orthorhombic Cu2GeSe3 (Imm2), Li substituting for Ge, 1 in 5 by GAM → D(E) averaged from about 0.4 eV below to about 0.4 eV above EF 0.388 states/eV per atom
BaZn2(110) surface (#74), 8.4 Å thick film by PBEsol → workfunction 2.70 eV
BaMgAl2 (C2/m) by r2SCAN → incompressibility 36 GPa
ZrRh8Sb2(001) surface (#71), 12.1 Å thick film by PET-OMAD-S (machine-learned potential) → surface energy 1.84 J m⁻²
Ti2VGe2(101) surface (#127), 10.8 Å thick film by rev-vdW-DF2 → workfunction 3.96 eV
alpha-Mg3N2, Na at the Mg position, 1 out of 24 by M08-SO → calculated occupied-unoccupied gap 3.181 eV, total magnetic moment per cell 1 μ_B, largest single-site spin moment (m_max) 0.512 μ_B
AlB2 (P6/mmm), Ge substituting for Al, 1 in 8 by OFR2 → substitutional energy 2.35 eV
Hf2IrAl3 (#166), neutral Al-on-Hf antisite, periodic cell with 24 atoms by LDA → D(E) averaged from about 0.4 eV below to about 0.4 eV above EF 0.628 states/eV per atom